Crystal; Symmetry; Case; Method; Remark; Highest optical phonon frequency at Γ [cm⁻¹]
Ba₂Ni₂In; R3̄m, No. 166; at a pressure of 4 GPa; DFT-PBEsol; without LO-TO splitting; 250